DFT results

Calculations on La4Ge2SSe (space group #65) (under an applied pressure of 2 GPa) with DFT (r2SCAN) yield a density of states within about 0.2 eV of the Fermi energy of 0.248 states/eV per atom.
With PET-OMat-S (machine-learned potential), we obtain for CrCu2 (space group I4/mmm) a V/N of 13 Å³ per atom.